Simulation summary

Crystal & Space group & Case & Functional & Result \\
\hline
Au₂B₂Ni₃ & C2/m & - & r²SCAN & electronic density of states near the Fermi level (within about 0.2 eV) 0.361 states/eV per atom \\
FeIr₂Zn & Fm3̄m & - & SOGGA & electronic density of states near the Fermi level (within about 0.2 eV) 0.522 states/eV per atom; mean carrier speed at the Fermi energy 4.052 10⁵ m/s; spin polarization P close to the Fermi level 67.29 %; maximum local spin moment 3.079 Bohr magnetons \\
Al₂CdCu₄Te₈Zn & Amm2 & biaxially strained by +1% in the (001) plane, cell otherwise fixed & r²SCAN & mean nearest-neighbor separation 2.613 Å; shortest center-to-vertex distance in the Cd coordination polyhedron 2.812 Å; longest Cd bond length in the first coordination shell 2.813 Å \\
Al₅As₅InSb & P3m1 & - & SevenNet-0 (machine-learned potential) & elastic stiffness c44 21.09 GPa; polycrystalline Poisson's ratio ν (Hill average) 0.317; empirically predicted hardness HV 3.683 GPa; longitudinal wave speed cL in a polycrystal 4.750 km s⁻¹; polycrystalline transverse sound velocity 2.461 km s⁻¹; Debye temperature derived from elastic moduli 278.1 K \\